Simulation summary

RuWNiCuAl4 in Fmm2 by DFT (PBEsol) (remark: doubtful: the cell and its end members may not have kept one structure) => energy relative to the composition-weighted average of Ru₂NiCuAl₄ and W₂NiCuAl₄ in their Pmmm forms 22.40 meV atom⁻¹
Nb₃W₄Mo in P4mm by r2SCAN meta-GGA => DOS near E_F (about ±0.2 eV) 0.528 states/eV per atom